Q: What does N12 give for a (010)-oriented surface of CoPt$_{5}$ [#65] (11.6 Å film)?
A: The near-Fermi-level density of states (DOS, window half-width ≈ 0.2 eV) is 1.404 states/eV per atom, the spin polarisation in the vicinity of the Fermi level is -34.28 % and the maximum site-projected spin moment is 1.933 μ_B.

Task: estimate the WC result for the (100) surface of PbSe2 [I4/mcm] (12.8 Å film).
Answer: electron work function 4.77 eV